{"compound": "orthorhombic DyCoSi2", "space_group": "Cmcm", "method": "r2SCAN meta-GGA", "imaginary part of the interband dielectric function at 3 eV": 12, "imaginary part of the interband dielectric function at 5 eV": 9.6}
{"compound": "hexagonal Mg5Ga2Al", "space_group": "P63/mmc", "method": "r2SCAN meta-GGA", "imaginary part of the interband dielectric function at 0.5 eV": 90, "imaginary part of the interband dielectric function at 0.75 eV": 55, "imaginary part of the interband dielectric function at 1 eV": 52, "imaginary part of the interband dielectric function at 1.25 eV": 34, "imaginary part of the interband dielectric function at 1.5 eV": 28, "imaginary part of the interband dielectric function at 2 eV": 46}
{"compound": "Eu3Ga2", "space_group": "C2/c", "method": "r2SCAN meta-GGA", "imaginary part of the interband dielectric function at 3 eV": 8.2, "imaginary part of the interband dielectric function at 5 eV": 6.9}
{"compound": "orthorhombic Sr3AgGa", "space_group": "Cmcm", "method": "r2SCAN+rVV10", "imaginary part of the interband dielectric function at 3 eV": 5.1, "imaginary part of the interband dielectric function at 5 eV": 4.0}
{"compound": "rhombohedral Ba3Pt7In2", "space_group": "R-3m", "method": "r2SCAN meta-GGA", "imaginary part of the interband dielectric function at 3 eV": 9.5, "imaginary part of the interband dielectric function at 5 eV": 6.9}
{"compound": "orthorhombic Mg2NiIn2", "space_group": "Ibam", "method": "r2SCAN meta-GGA", "imaginary part of the interband dielectric function at 3 eV": 14, "imaginary part of the interband dielectric function at 5 eV": 3.1}
{"compound": "cubic Mn2TiGa", "space_group": "Fm-3m", "method": "r2SCAN meta-GGA", "imaginary part of the interband dielectric function at 3 eV": 12, "imaginary part of the interband dielectric function at 5 eV": 10}
{"compound": "Hf6NiSn2", "space_group": "P-62m", "method": "r2SCAN meta-GGA", "imaginary part of the interband dielectric function at 3 eV": 12, "imaginary part of the interband dielectric function at 5 eV": 8.7}
{"compound": "monoclinic La6YIn2", "space_group": "C2/m", "method": "r2SCAN meta-GGA", "imaginary part of the interband dielectric function at 3 eV": 8.9, "imaginary part of the interband dielectric function at 5 eV": 5.2}
{"compound": "Ag2GeTe3", "space_group": "Imm2", "method": "r2SCAN+rVV10", "imaginary part of the interband dielectric function at 0.5 eV": 12, "imaginary part of the interband dielectric function at 0.75 eV": 9.3, "imaginary part of the interband dielectric function at 1 eV": 7.6, "imaginary part of the interband dielectric function at 1.25 eV": 6.2, "imaginary part of the interband dielectric function at 1.5 eV": 6.6, "imaginary part of the interband dielectric function at 2 eV": 4.9}
{"compound": "orthorhombic Zr3Pt3In2Al", "space_group": "Amm2", "method": "r2SCAN meta-GGA", "imaginary part of the interband dielectric function at 0.5 eV": 8.6, "imaginary part of the interband dielectric function at 0.75 eV": 17, "imaginary part of the interband dielectric function at 1 eV": 27, "imaginary part of the interband dielectric function at 1.25 eV": 26, "imaginary part of the interband dielectric function at 1.5 eV": 24, "imaginary part of the interband dielectric function at 2 eV": 31}
{"compound": "tetragonal ordered VW0.5Mo2.5", "space_group": "I4/mmm", "method": "r2SCAN meta-GGA", "imaginary part of the interband dielectric function at 3 eV": 21, "imaginary part of the interband dielectric function at 5 eV": 19}
{"compound": "cubic ZrCuAgAl", "space_group": "F-43m", "method": "r2SCAN meta-GGA", "imaginary part of the interband dielectric function at 3 eV": 11, "imaginary part of the interband dielectric function at 5 eV": 13}
{"compound": "monoclinic TaVWMo3", "space_group": "P21/m", "method": "r2SCAN meta-GGA", "imaginary part of the interband dielectric function at 0.5 eV": 60, "imaginary part of the interband dielectric function at 0.75 eV": 41, "imaginary part of the interband dielectric function at 1 eV": 37, "imaginary part of the interband dielectric function at 1.25 eV": 36, "imaginary part of the interband dielectric function at 1.5 eV": 32, "imaginary part of the interband dielectric function at 2 eV": 26}
{"compound": "monoclinic LaMg9Zn3", "space_group": "C2/m", "method": "r2SCAN meta-GGA", "imaginary part of the interband dielectric function at 3 eV": 8.2, "imaginary part of the interband dielectric function at 5 eV": 2.2}
{"compound": "LaRhGa11", "space_group": "C2/m", "method": "r2SCAN meta-GGA", "imaginary part of the interband dielectric function at 0.5 eV": 144, "imaginary part of the interband dielectric function at 0.75 eV": 121, "imaginary part of the interband dielectric function at 1 eV": 78, "imaginary part of the interband dielectric function at 1.25 eV": 56, "imaginary part of the interband dielectric function at 1.5 eV": 47, "imaginary part of the interband dielectric function at 2 eV": 30}
{"compound": "orthorhombic Ca5IrAu2", "space_group": "Pbam", "method": "r2SCAN meta-GGA", "imaginary part of the interband dielectric function at 3 eV": 4.7, "imaginary part of the interband dielectric function at 5 eV": 4.6}
{"compound": "tetragonal ZrRh5In2", "space_group": "I4/mmm", "method": "r2SCAN meta-GGA", "imaginary part of the interband dielectric function at 0.5 eV": 66, "imaginary part of the interband dielectric function at 0.75 eV": 61, "imaginary part of the interband dielectric function at 1 eV": 62, "imaginary part of the interband dielectric function at 1.25 eV": 45, "imaginary part of the interband dielectric function at 1.5 eV": 40, "imaginary part of the interband dielectric function at 2 eV": 31}
{"compound": "trigonal Li3NdSb2", "space_group": "P-3m1", "method": "r2SCAN meta-GGA", "imaginary part of the interband dielectric function at 0.5 eV": 0.10, "imaginary part of the interband dielectric function at 0.75 eV": 0.02, "imaginary part of the interband dielectric function at 1 eV": 2.4, "imaginary part of the interband dielectric function at 1.25 eV": 9.9, "imaginary part of the interband dielectric function at 1.5 eV": 11, "imaginary part of the interband dielectric function at 2 eV": 14}
{"compound": "tetragonal Fe5CoPt2", "space_group": "I4/mmm", "method": "r2SCAN meta-GGA", "imaginary part of the interband dielectric function at 3 eV": 15, "imaginary part of the interband dielectric function at 5 eV": 6.2}
{"compound": "pentlandite nonacobalt octasulfide", "method": "r2SCAN meta-GGA", "imaginary part of the interband dielectric function at 0.5 eV": 49, "imaginary part of the interband dielectric function at 0.75 eV": 47, "imaginary part of the interband dielectric function at 1 eV": 34, "imaginary part of the interband dielectric function at 1.25 eV": 30, "imaginary part of the interband dielectric function at 1.5 eV": 26, "imaginary part of the interband dielectric function at 2 eV": 29}
{"compound": "tetragonal La2Au4InGa3", "space_group": "P-4m2", "method": "r2SCAN meta-GGA", "imaginary part of the interband dielectric function at 3 eV": 10, "imaginary part of the interband dielectric function at 5 eV": 7.8}
{"compound": "monoclinic Pd3Ag2Au", "space_group": "P21/m", "method": "r2SCAN meta-GGA", "imaginary part of the interband dielectric function at 0.5 eV": 44, "imaginary part of the interband dielectric function at 0.75 eV": 29, "imaginary part of the interband dielectric function at 1 eV": 26, "imaginary part of the interband dielectric function at 1.25 eV": 24, "imaginary part of the interband dielectric function at 1.5 eV": 21, "imaginary part of the interband dielectric function at 2 eV": 15}
{"compound": "orthorhombic TaVIrPt", "space_group": "Pmmm", "method": "r2SCAN meta-GGA", "imaginary part of the interband dielectric function at 0.5 eV": 58, "imaginary part of the interband dielectric function at 0.75 eV": 35, "imaginary part of the interband dielectric function at 1 eV": 32, "imaginary part of the interband dielectric function at 1.25 eV": 27, "imaginary part of the interband dielectric function at 1.5 eV": 28, "imaginary part of the interband dielectric function at 2 eV": 26}